Computed values

[r2SCAN] Hf3Ni2Rh3B in P-62m, no. 189: magnetic moment = 0.00 μB per atom